Calculated properties

## diamond cubic Si [Fd-3m], interstitial Os, charge +1, spin 1/2, about D2d symmetry, nucleus: Si with 4 Si at 2.35 to 2.36 Å, 4.53 Å from the atom with the most spin, mean of 4 alike
r2SCAN on HSE06 geometries results
remark: sensitive to the k-mesh; the isotropic part lacks core polarization
A_iso(²⁹Si): -24.4 MHz
axial component b of the ²⁹Si hyperfine tensor (A∥ = a + 2b): -2.12 MHz